{"formula": "BaCdMnO4", "sg": "Fmm2, no. 42", "xc": "PBEsol+DMFT", "largest lasting magnetic moment of any d shell in the paramagnetic regime [μ_B]": 2.952, "largest instantaneous d-shell magnetic moment [μ_B]": 3.158}
{"formula": "LiLa2RuO6", "sg": "C2/m, no. 12", "xc": "optB88-vdW", "net spin moment [μ_B/atom]": 0.30}
{"formula": "Pt5NiAu4", "sg": "P4/mmm, no. 123", "xc": "EAM (force field)", "remark": "doubtful: it relaxed to a cell whose proportions differ from the given one's by over 8%", "bulk modulus [GPa]": 218}
{"formula": "MnNiGa4", "sg": "P4/mmm, no. 123", "xc": "PET-OMat-S (machine-learned potential)", "bulk modulus [GPa]": 99}
{"formula": "Ga4SiC4", "sg": "P63mc, no. 186", "xc": "HSE06", "calculated minimum direct band gap [eV]": 2.809}
{"formula": "Pb2ZrO2Se2", "sg": "I4/mmm", "case": "+3% uniaxial strain along [110]", "xc": "HSE06", "a-axis length [angstrom]": 4.246, "length of lattice vector c [angstrom]": 16.11, "calculated density [g/cc]": 7.958, "⟨d_NN⟩ [angstrom]": 2.558, "minimum first-shell distance around Pb [angstrom]": 3.011, "d_max from Pb to its first coordination shell [angstrom]": 3.146}
{"formula": "Zr2N2O", "sg": "I4/mmm, no. 139", "case": "+1% biaxial strain in the (100) plane", "xc": "PET-OMat-S (machine-learned potential)", "cell volume per atom [Å³ per atom]": 18.0}
{"formula": "RuAg2O2F4", "sg": "C2/m", "case": "-1% biaxial strain in the (010) plane", "xc": "r2SCAN", "E_strain [meV/atom]": 0.504, "mean biaxial stress (tension positive) [GPa]": -0.223}
{"formula": "ordered Hg0.5Zn0.5Se0.5Te0.5", "sg": "Pmm2, no. 25", "case": "on the lattice of CdZnSeTe", "xc": "HSE06", "calculated bandgap energy [eV]": 0.73}
{"formula": "TaWS2Se2", "sg": "P-3m1, no. 164", "xc": "LDA", "formation enthalpy [eV per atom]": -0.90}
{"formula": "PtTiMoS6", "sg": "P3m1, no. 156", "case": "on the lattice of PtSnMoS6", "xc": "r²SCAN+rVV10", "average DOS within approximately ±0.2 eV of the Fermi level [states/eV per atom]": 0.227}
{"formula": "TiNb3W3Al", "sg": "R3, no. 146", "case": "+0.75% uniaxial strain along [11-20]", "xc": "r2SCAN", "cell volume per atom [Å³ per atom]": 16.7}
{"formula": "PtPdNi5", "sg": "Imm2, no. 44", "xc": "PET-OMat-S (machine-learned potential)", "polycrystalline shear modulus in the Voigt-Reuss-Hill approximation [GPa]": 73.01, "Young's modulus E in the Hill approximation [GPa]": 195.1, "Poisson's ratio from the Hill-averaged bulk and shear moduli": 0.336, "longitudinal acoustic velocity (polycrystalline average) [km s⁻¹]": 5.066, "speed of sound (shear waves, polycrystal) [km s⁻¹]": 2.519, "Debye temperature from elastic wave velocities [K]": 364.9}
{"formula": "ordered ZnSi0.75Ge0.25O3", "sg": "P-1, no. 2", "xc": "HSE06", "a-axis length [angstrom]": 4.857, "unit cell dimension b [angstrom]": 4.956, "length of lattice vector c [angstrom]": 7.070, "calculated density [g/cc]": 5.956, "⟨d_NN⟩ [angstrom]": 1.834, "minimum first-shell distance around O [angstrom]": 1.760}
{"formula": "Nb4WSe10", "sg": "R3m, no. 160", "case": "-3% biaxial strain in the (0001) plane", "xc": "r²SCAN+rVV10", "cell volume per atom [Å³ per atom]": 20.8}
{"formula": "Sr2NiReO6", "sg": "Fm-3m", "xc": "optB86b-vdW+U", "calculated bandgap energy [eV]": 0.00}
{"formula": "CaLaIr3Rh", "sg": "R-3m", "case": "on the lattice of SrCaIr3Rh", "xc": "r2SCAN", "average DOS within approximately ±0.4 eV of the Fermi level [states/eV per atom]": 0.740}
{"formula": "Al4BiAs2", "sg": "P1", "xc": "PBEsol", "cell volume per atom [Å³ per atom]": 22.5}
{"formula": "ordered Sr2Cu2Te0.5S0.5Se2", "sg": "P-1, no. 2", "xc": "MACE-MPA-0 (machine-learned potential)", "polycrystalline shear modulus in the Voigt-Reuss-Hill approximation [GPa]": 20.74, "Young's modulus E in the Hill approximation [GPa]": 52.37, "Poisson's ratio from the Hill-averaged bulk and shear moduli": 0.263, "longitudinal acoustic velocity (polycrystalline average) [km s⁻¹]": 3.625, "speed of sound (shear waves, polycrystal) [km s⁻¹]": 2.057, "Debye temperature from elastic wave velocities [K]": 229.4}
{"formula": "Hg3Zn3Se4Te2", "sg": "P3m1, no. 156", "case": "-4.5% uniaxial strain along [0001]", "xc": "PBEsol", "E_strain [meV/atom]": 12.39, "tension-positive uniaxial stress [GPa]": -3.024}
{"formula": "Hg4Se3S", "sg": "P-1", "xc": "HSE06+D3(BJ)", "remark": "doubtful: the cells may differ in a second way, such as a distortion that only some of them made, so their differences needn't come from the stated change", "optical reflectivity at a wavelength of 589 nm [%]": 25.65}
{"formula": "TaSiP", "sg": "P4/nmm, no. 129", "xc": "r2SCAN", "bulk modulus [GPa]": 186}
{"formula": "Ir3Si", "sg": "I4/mcm, no. 140", "xc": "BLYP", "remark": "doubtful: the average over energy may be far from the value at the Fermi level itself, and can even change the other way", "average DOS within approximately ±0.2 eV of the Fermi level [states/eV per atom]": 0.581}
{"formula": "W5Co", "sg": "Cmmm", "case": "-1.5% uniaxial strain along [100]", "xc": "BEEF-vdW", "calculated bandgap energy [eV]": 0.00}